## amorphous SiO2 with 4.1 OH per nm², reaction O-H* + Mo(NtBu)2(NMe2)2 → O-Mo(NtBu)2(NMe2)* + HNMe2 (Mo(NtBu)2(NMe2)2 = bis(tert-butylimido)bis(dimethylamido)molybdenum) at a full inhibitor layer of (dimethylamino)trimethylsilane (bound by SiMe3(NMe2) + H* → SiC3H9* + C2H7N; 2.8 per nm²), 1.45 nm² cell, gas at 10 Pa
transition-state theory on optB88-vdW//r²SCAN+rVV10 results
remark: not checked against measurements; one patch of a glass that a learned potential made; the slab has a lower form; with estimated vibrations
Arrhenius activation energy of the reaction from the adsorbed state (250 °C): 2.14 eV
log10 of the rate constant of the reaction from the adsorbed state in s⁻¹ (250 °C): -12.8
log10 of the reverse rate constant in s⁻¹ (250 °C): 11.5
log10 of the reaction probability per collision (250 °C): -23.9